Calculated properties

Compound	Symmetry	Theory	Remark	Result
GaMnNd3S7	#173	HSE06 hybrid DFT	4f levels left out	theoretical VBM–CBM gap 2.84 eV
Zn4Si2O7(OH)2·H2O	#44	r2SCAN meta-GGA	-	c-axis hole mass m_h,c 4.4 m₀; hole effective mass along [100] 4.5 m₀; b-axis hole effective mass 6.2 m₀
Cr4NbW	#216	r2SCAN meta-GGA	-	unscreened Drude plasma energy 3.69 eV; lowest plasmon energy 10.55 eV; solar absorptivity of the opaque material 38 %; luminous transmittance of a 10 nm thick film 9 %; mean ε2 over 800–2500 nm (interband only, no Drude term) 42
C9H6N2O2S	#2	r2SCAN+rVV10	-	CBM effective mass 3.20 m₀
PdPtSb	Pnma	r2SCAN meta-GGA	-	theoretical fundamental gap including spin–orbit effects 0.00 eV
GaS3Sb	#62	r2SCAN+rVV10	-	size of the Sb NMR quadrupolar coupling C_Q 327 MHz; frequency of the uppermost Sb NQR line 97.9 MHz
Zn6Ga2Al	C2/m	r2SCAN meta-GGA	-	Drude plasma energy ħΩ_p 6.89 eV; √⟨v_F²⟩ 10.6 ×10⁵ m/s; ρ_0λ product 11.8 ×10⁻¹⁶ Ω m²; lowest plasma frequency ω_p 6.56 eV; largest principal value of ω_p 7.32 eV; ρλ product along the best axis 10.7 ×10⁻¹⁶ Ω m²
N2PuU	#166	r2SCAN meta-GGA	-	L* 72; CIELAB red-green coordinate a* -7; color parameter b* 8; metric chroma C*_ab 10